{"formula": "W3MoO12", "sg": "Pmm2", "xc": "HSE06@PBE", "calculated bandgap energy [eV]": 2.0}
{"formula": "tellurium-I", "case": "-1% (0001) biaxial strain", "xc": "r²SCAN+D4", "lowest zone-center optical phonon frequency (negative if imaginary) [cm⁻¹]": 87.69}
{"formula": "Bi₂Ga₂CaBa", "sg": "#10", "case": "uniaxial [100] strain of +1.2%", "xc": "PET-MAD-S 1.6 (machine-learned potential)", "V/N [A^3/atom]": 32}
{"formula": "Al₂ScYO₆", "sg": "#164", "xc": "MACE-MPA-0 (machine-learned potential)", "polycrystalline shear modulus in the Voigt-Reuss-Hill approximation [GPa]": 85.92, "Hill-averaged Young's modulus [GPa]": 221.2, "c11 [GPa]": 252.6, "c12 [GPa]": 121.0, "c13 [GPa]": 138.4, "c33 [GPa]": 263.6}
{"formula": "Al₄C₂Sn", "sg": "#160", "case": "at 2 GPa", "xc": "PBE+D3(BJ)", "(V − V0)/V0 [%]": -2.106}
{"formula": "gamma-Si3N4", "sg": "Fd-3m", "xc": "revTPSS", "effective mass of electrons [m₀]": 0.38, "measured": "Si3N4 (amorphous): electron mass = 0.5 m_e (film, approximate value)"}
{"formula": "gallium mononitride", "case": "+2.4% (11-20) biaxial strain", "xc": "GGA-PBE", "E(ε) − E(0) [meV per atom]": 14.79, "average in-plane stress (σxx + σyy)/2 (tensile > 0) [GPa]": 8.294}
{"formula": "tetragonal platinous oxide", "xc": "PET-MAD-S 1.6+D3(BJ) (machine-learned potential)", "remark": "without LO-TO splitting", "top zone-centre optical mode [cm⁻¹]": 691, "measured": "highest zone-centre phonon = 657 cm⁻¹ (B1g, highest of Raman-active modes only, Raman scattering)"}
{"formula": "Ni₅Ge₂Al₃", "sg": "#123", "xc": "GGA-PBE", "electronic DOS in a window of about ±0.2 eV centered on the Fermi energy [states/eV per atom]": 0.427}
{"formula": "zinc tin nitride", "sg": "#160", "case": "at 10 GPa", "xc": "PBE+D3", "V/N [A^3/atom]": 13}
{"formula": "SnSiC₂", "sg": "#115", "case": "-1.5% (110) biaxial strain", "xc": "HSE06@PBE", "calculated bandgap energy [eV]": 1.8}
{"formula": "cerium tritelluride", "case": "2D sheet, biaxial in-plane strain ε = -1%", "xc": "GGA-PBE", "maximum local spin moment [Bohr magnetons]": 0.639}
{"formula": "Cs2Mg3N2S", "sg": "P6/mmm", "xc": "DFT-LDA", "remark": "doubtful: the gap is so narrow that the bands may be inverted", "effective mass of electrons [m₀]": 0.15}
{"formula": "ZrTi2N3", "sg": "P-3m1", "xc": "rev-vdW-DF2", "V/N [A^3/atom]": 10}
{"formula": "CuNi3In2", "sg": "P-6m2", "xc": "GGA-PBE", "electronic DOS in a window of about ±0.2 eV centered on the Fermi energy [states/eV per atom]": 0.523}
{"formula": "Al₂SeS", "sg": "#187", "case": "+3% (0001) biaxial strain", "xc": "DFT-LDA", "calculated bandgap energy [eV]": 1.0}
{"formula": "AlGa₃N₃P", "sg": "#156", "case": "-0.75% (0001) biaxial strain", "xc": "GGA-PBE", "a-axis length [Å]": 3.336, "c-axis lattice parameter [Å]": 11.21, "ρ_calc [g/cc]": 4.751, "mean nearest-neighbor separation [Å]": 1.993, "shortest bond length from N to its first coordination sphere [Å]": 1.894, "maximum first-shell bond length around nitrogen [Å]": 2.026}
{"formula": "IrSrBaO₄", "sg": "#107", "case": "uniaxial [100] strain of -4.5%", "xc": "MACE-MPA-0 (machine-learned potential)", "E(ε) − E(0) [meV per atom]": 14.43, "stress along the uniaxial loading direction (positive for tension) [GPa]": -7.401}
{"formula": "ZnNiSe₂", "sg": "#166", "case": "-2.4% (0001) biaxial strain", "xc": "GGA-PBE", "remark": "without LO-TO splitting", "top zone-centre optical mode [cm⁻¹]": 209}
{"formula": "WTa", "sg": "#65", "case": "uniaxial [010] strain of -1.5%", "xc": "r²SCAN", "a-axis length [Å]": 3.242, "lattice constant b [Å]": 4.546, "c-axis lattice parameter [Å]": 4.557, "ρ_calc [g/cc]": 18.04, "mean nearest-neighbor separation [Å]": 2.792, "shortest bond length from W to its first coordination sphere [Å]": 2.792}
{"formula": "Nb₄HfC₂N₃", "sg": "#160", "xc": "PET-MAD-S 1.6 (machine-learned potential)", "remark": "without LO-TO splitting", "top zone-centre optical mode [cm⁻¹]": 621}
{"formula": "theta-TaN", "sg": "P-6m2", "xc": "LAK", "calculated bandgap energy [eV]": 0.0, "measured": "TaN (ε, hexagonal, P-62m): band gap = 0 eV (a metal, no gap)"}
{"formula": "Ni₃PtFe₄", "sg": "#12", "case": "+1% (001) biaxial strain", "xc": "GGA-PBEsol", "electronic DOS in a window of about ±0.2 eV centered on the Fermi energy [states/eV per atom]": 0.621, "electron spin polarization in an energy window around EF [%]": -43.46, "maximum local spin moment [Bohr magnetons]": 2.642, "E(ε) − E(0) [meV per atom]": 3.218, "average in-plane stress (σxx + σyy)/2 (tensile > 0) [GPa]": 4.504}
{"formula": "Zn₂CdPSb", "sg": "#99", "xc": "GGA-PBE", "V/N [A^3/atom]": 24}